Simulation summary

Within ωB97M-V//PBE0-D3(BJ), the gas-phase reaction Ba(iPr-amd)2 → Ba(iPr-amd) + iPr-amd (iPr-amd: N,N'-diisopropylacetamidinato) (remark: not checked against measurements) is found to have a bond dissociation energy at 298 K (as an enthalpy) of 400.6 kJ/mol, a Gibbs free energy change of the reaction at 298 K and 1 bar of 332 kJ/mol, a Gibbs free energy change of the reaction at 500 K and 1 bar of 282 kJ/mol and a Gibbs free energy change of the reaction at 700 K and 1 bar of 233 kJ/mol. the gas-phase reaction MoCl2 → MoCl + Cl was studied in ωB97M-V//PBE0-D3(BJ), where its bond dissociation energy at 298 K (as an enthalpy) equals 384.6 kJ/mol, its Gibbs free energy change of the reaction at 298 K and 1 bar equals 352 kJ/mol, its Gibbs free energy change of the reaction at 500 K and 1 bar equals 328 kJ/mol and its Gibbs free energy change of the reaction at 700 K and 1 bar equals 305 kJ/mol. Within ωB97M(2)//PBE0-D3(BJ), the gas-phase reaction WF5I → WF5 + I is found to have a bond dissociation energy at 298 K (as an enthalpy) of 172.7 kJ/mol. Within CCSD(T)//PBE0-D3(BJ), the gas-phase reaction Sn(CF3)Cl3 → SnCl3 + CF3 is found to have a bond dissociation energy at 298 K (as an enthalpy) of 240.5 kJ/mol. the gas-phase reaction B(CH2SiMe3)Cl2 → BCl2 + CH2SiMe3 was studied in CCSD(T)//PBE0-D3(BJ) (remark: not checked against measurements), where its bond dissociation energy at 298 K (as an enthalpy) equals 449.5 kJ/mol. the gas-phase reaction ZnH(CF3) → Zn(CF3) + H was studied in PBE0-D3(BJ), where its bond dissociation energy at 298 K (as an enthalpy) equals 313.1 kJ/mol and its reaction entropy at 298 K and 1 bar equals 117 J/(mol K). the gas-phase reaction Sn(iPr)(NMe2)3 → Sn(NMe2)3 + iPr was studied in ωB97M-V//PBE0-D3(BJ), where its bond dissociation energy at 298 K (as an enthalpy) equals 236.8 kJ/mol, its Gibbs free energy change of the reaction at 298 K and 1 bar equals 178 kJ/mol, its Gibbs free energy change of the reaction at 500 K and 1 bar equals 136 kJ/mol and its Gibbs free energy change of the reaction at 700 K and 1 bar equals 94 kJ/mol. Within r²SCAN-D4//PBE0-D3(BJ), the gas-phase reaction HfEt2 → HfEt + Et (remark: not checked against measurements) is found to have a bond dissociation energy at 298 K (as an enthalpy) of 269.5 kJ/mol. Within r²SCAN-D4//PBE0-D3(BJ), the gas-phase reaction Ru(hfac)3 → Ru(hfac)2 + hfac (hfac: hexafluoroacetylacetonato) (remark: not checked against measurements) is found to have a bond dissociation energy at 298 K (as an enthalpy) of 356.9 kJ/mol. the gas-phase reaction BH(NMe2)2 → BH(NMe2) + NMe2 was studied in r²SCAN-D4//PBE0-D3(BJ) (remark: not checked against measurements), where its bond dissociation energy at 298 K (as an enthalpy) equals 432.2 kJ/mol. the gas-phase reaction Ta(CH2Ph)Cl4 → TaCl4 + CH2Ph was studied in ωB97M(2)//PBE0-D3(BJ), where its bond dissociation energy at 298 K (as an enthalpy) equals 205.1 kJ/mol. the gas-phase reaction RhCp(cod) → RhCp + cod (cod: 1,5-cyclooctadiene) was studied in CCSD(T)//PBE0-D3(BJ) (remark: not checked against measurements), where its bond dissociation energy at 298 K (as an enthalpy) equals 387.7 kJ/mol.